First-principles data

r2SCAN+rVV10 predicts that CsMg4Sb3 (P4/mmm) has an energy of formation of -0.63 eV/atom.
r2SCAN+rVV10, with faces that a learned potential relaxed and DFT didn't gives Bi6CuZr6S19Cl5 (P21/m, no. 11) (face: (2 3 0)) a formation energy of a 5 nm particle, from slabs that a learned potential relaxed and DFT didn't of -1.139 eV per atom.